{"compound": "amorphous In-Ga-Zn oxide (In:Ga:Zn = 2:1:3)", "system": "Zn atom (neighbours O at 1.91, 1.98, 2.02 and 2.09 Å; H at 1.83 Å; nearest metal Zn at 2.87 Å; 1.83 Å from the defect) at interstitial H (charge 0; as H on metal; nearest metals Zn at 1.8 Å, Zn at 1.9 Å, Zn at 2.6 Å, Ga at 2.6 Å and Zn at 3.0 Å)", "method": "LAK on r2SCAN geometries", "remark": "a learned potential made the glass; the structure isn't a minimum in HSE06; the isotropic part lacks core polarization; this form is never the stable one in HSE06", "⁶⁷Zn isotropic hyperfine parameter A_iso [MHz]": -24.3, "⁶⁷Zn hyperfine principal value (smallest in magnitude) [MHz]": -9.5, "intermediate-magnitude ⁶⁷Zn A-tensor principal component [MHz]": -28.0, "⁶⁷Zn hyperfine principal value (largest in magnitude) [MHz]": -35.2}
{"compound": "amorphous InGaZnO4 of low density (5.24 g/cm³)", "system": "Zn atom (neighbours O at 1.98, 1.98, 2.01 and 2.09 Å; nearest metal Zn at 2.80 Å; 4.44 Å from the defect) at interstitial H (charge 0; as H on metal; nearest metals Zn at 1.7 Å, In at 2.2 Å, Zn at 2.5 Å, Ga at 2.8 Å and In at 3.1 Å)", "method": "r²SCAN", "remark": "a learned potential made the glass; the structure isn't a minimum in HSE06; the isotropic part lacks core polarization; this form is never the stable one in HSE06", "⁶⁷Zn isotropic hyperfine parameter A_iso [MHz]": -3.7, "⁶⁷Zn hyperfine principal value (smallest in magnitude) [MHz]": -0.6, "intermediate-magnitude ⁶⁷Zn A-tensor principal component [MHz]": -4.9, "⁶⁷Zn hyperfine principal value (largest in magnitude) [MHz]": -5.7}